Task: estimate the HSE06 result for Rh2VTe6 (C2/m).
Answer: calculated 1L band gap 0.07 eV